DFT results

With PBEsol on HSE06 geometries, we obtain for Pt on Ge's site in diamond-cubic Ge (Fd-3m) (at the measured lattice, charge -1, spin 1/2, about Cs symmetry, nucleus: Ge with 4 Ge at 2.45 to 2.49 Å, 3.85 Å from the atom with the most spin, mean of 2 alike) (remark: not a gapped ground state in this method; sensitive to the k-mesh; rough, as it's sensitive to the k-mesh; the isotropic part lacks core polarization) an a_iso(⁷³Ge) of -8.19 MHz and a uniaxial part (A∥ − A_iso)/2 of the Ge-73 hyperfine tensor of -0.48 MHz.
Calculations on Se on Si's site in zinc-blende SiGe (F-43m) (an ordered alloy, charge +1, spin 1/2, about Td symmetry, nucleus: Ge with 3 Si at 2.38 to 2.39 Å and 1 Se at 2.60 Å, with the most spin, mean of 4 alike) with PBEsol on HSE06 geometries (remark: the isotropic part lacks core polarization) yield an a_iso(⁷³Ge) of -9.93 MHz and a uniaxial part (A∥ − A_iso)/2 of the Ge-73 hyperfine tensor of -5.44 MHz.
With PBEsol on HSE06 geometries, we obtain for the N–N complex (N_O–N_O) in rutile germanium(IV) oxide (charge +1, spin 1/2, about C1 symmetry, nucleus: Ge with 5 O at 1.84 to 1.93 Å and 1 N at 1.93 Å, 1.93 Å from the atom with the most spin) (remark: this charge is never the stable one; the isotropic part lacks core polarization) an a_iso(⁷³Ge) of 14.1 MHz and a uniaxial part (A∥ − A_iso)/2 of the Ge-73 hyperfine tensor of 0.29 MHz.